Computed values

amorphous In-Ga-Zn oxide (In:Ga:Zn = 1:3:6), hydroxyl's O at interstitial H (charge +1) / HSE06 ΔSCF on r2SCAN geometries (remark: a learned potential made the glass; some sites aren't minima in HSE06; some sites include a lasting rearrangement of the glass) / 1σ width of the O 1s core-level shift (CLS) distribution for 31 sites: 0.47 eV